First-principles data

| Crystal | Case | Method | Remark | Result |
|---|---|---|---|---|
| amorphous-phase In2O3 | O atom (neighbours In at 2.12 Å (which has 6 O), In at 2.14 Å (3 O), In at 2.15 Å (6 O); 2.67 Å from the defect) at an O vacancy holding two H (charge 0; as two H on metals; the missing O was bonded to 3 In; nearest metals In at 2.2 Å, In at 2.3 Å, In at 2.4 Å, In at 3.2 Å and In at 3.2 Å) | r²SCAN | not checked against measurements; a learned potential made the glass; with the core hole its sign may differ | initial-state ΔBE(O 1s) vs. the O mean in the defect-free film -0.16 eV; initial-state contribution to the O 1s binding energy shift, referenced to the same atom with no defect present -0.53 eV |
| amorphous indium gallium zinc oxide with an atomic ratio of In:Ga:Zn = 1:1:2 | Zn atom (neighbours O at 1.88, 2.06 and 2.07 Å; H at 1.61 Å; nearest metal Zn at 2.76 Å; 1.61 Å from the defect) at an O vacancy holding two H (charge 0; as two H on metals; the missing O was bonded to 1 In, 1 Ga and 2 Zn; nearest metals In at 2.1 Å, Zn at 2.1 Å, Zn at 2.1 Å, Ga at 2.5 Å and Zn at 3.4 Å) | r2SCAN ΔSCF | not checked against measurements; a learned potential made the glass | ΔEB(Zn 2p) with respect to the pristine-film Zn average 0.21 eV |